| Crystal | Case | Theory | Remark | Result |
|---|---|---|---|---|
| AlN(0001) with a 3:4 ratio of adsorbed F to top-layer Al | Al atom (bonded to 3 Cl, and to 2 F of the surface) of intact adsorbed AlCl3, surface concentration Γ = 1.00 nm⁻² | HSE06 ΔSCF on r2SCAN+rVV10 geometries | its lab check passed, but had no case like this; the slab has an unscreened polarization field; partly dissociated, with a bond stretched by over 18%; the slab's own field lowers the top's lines by roughly 0.55 eV against the substrate's; at best metastable, as a reacted form is lower; a bond of the surface opens | core-level Al 2p3/2 binding-energy shift (relative to the substrate's own line) 2.43 eV |
| dimerized Si(100) (2×1) with a monolayer of Cl, one on each dimer atom | Al atom (bonded to H and 2 C, and to Cl of the surface) of intact adsorbed AlHMe2, surface concentration Γ = 0.85 nm⁻² | HSE06 ΔSCF on r2SCAN+rVV10 geometries | not checked against measurements; at best metastable, as a reacted form is lower | core-level Al 2p3/2 binding-energy shift (relative to Al bonded to H and 2 C in gaseous AlHMe2) -1.75 eV |